DFT results

Within r2SCAN, Sr(PF6)Cl in Pnma, #62 is found to have a volume of 15.0 Å3/atom.

La3Ge2Cl3 in C2/m was studied in r2SCAN+rVV10, where its volume equals 27.7 Å3/atom.

Within r2SCAN, Zr5Pb3S in P63/mcm, #193 is found to have a volume of 21.8 Å3/atom.

LiB3N3Br in P-6, #174 was studied in rev-vdW-DF2, where its volume equals 14.4 Å3/atom.

Within r2SCAN+rVV10, Rb2ZrPdAs2 in P42/nmc, #137 is found to have a volume of 26.8 Å3/atom.

ZnNi(CN)4 in Cccm was studied in r2SCAN, where its volume equals 17.4 Å3/atom.

ScAuBe in P-62m was studied in r2SCAN, where its volume equals 16.3 Å3/atom.

Within r2SCAN, BaIBr in P4/nmm is found to have a volume of 39.0 Å3/atom.